DFT results

compound & system & theory & remark & C_Q(¹⁷O) [MHz] \\
\hline
amorphous InGaZnO$_{4}$ & O atom (bonded to 2 In and 1 Ga; 3.28 Å from the defect) at an O vacancy (charge 0; the missing O was bonded to 2 In and 1 Zn; nearest metals In at 1.7 Å, In at 2.0 Å, Zn at 2.6 Å, Ga at 3.4 Å and Ga at 3.7 Å) & LAK on r2SCAN geometries & such values missed their lab check; a learned potential made the glass & 4.04 \\